Task: estimate the HSE result for Ag2BeSnSe4 (I-4).
Answer: theoretical VBM–CBM gap 1.41 eV

Q: What does HSE give for O8RbS2Tl (R32)?
A: The theoretical VBM–CBM gap is 3.93 eV.

Q: What does r²SCAN give for Ca3GaN3 (P21/c)?
A: The theoretical VBM–CBM gap is 2.23 eV.

Q: What does HSE give for Ge2O6Zr (P-31m)?
A: The theoretical VBM–CBM gap is 5.36 eV.

Q: What does r²SCAN give for BGaMgO4 (Pnma)?
A: The theoretical VBM–CBM gap is 4.08 eV.

Task: estimate the HSE result for ordered Mg2.5Zn0.5N2 (Pmmn).
Answer: theoretical VBM–CBM gap 2.06 eV

Q: What does HSE give for Nb6O16Sr (Cm)?
A: The theoretical VBM–CBM gap is 3.77 eV.

Q: What does HSE give for InLi5S4 (Pmmn)?
A: The theoretical VBM–CBM gap is 4.01 eV.

Task: estimate the r²SCAN result for Cs2ORb4 (I4/mmm).
Answer: theoretical VBM–CBM gap 0.00 eV

Task: estimate the HSE result for YbBr2 (ytterbium dibromide) (Fm-3m).
Answer: theoretical VBM–CBM gap 3.17 eV

Q: What does r2SCANh give for BeHgP4Si2 (I-4)?
A: The theoretical VBM–CBM gap is 1.95 eV.

Task: estimate the r2SCAN+rVV10 result for AsLiSn (P63mc).
Answer: theoretical VBM–CBM gap 0.35 eV

Task: estimate the r²SCAN result for PdYZn (P-62m).
Answer: theoretical VBM–CBM gap 0.00 eV

Task: estimate the HSE result for chalcopyrite MgP2Sn.
Answer: theoretical VBM–CBM gap 2.11 eV

Q: What does r²SCAN give for Li2Si2SrZn2 (C2/m)?
A: The theoretical VBM–CBM gap is 0.00 eV.

Q: What does HSE give for CuGd2KS4 (Cmcm)?
A: The theoretical VBM–CBM gap is 1.92 eV.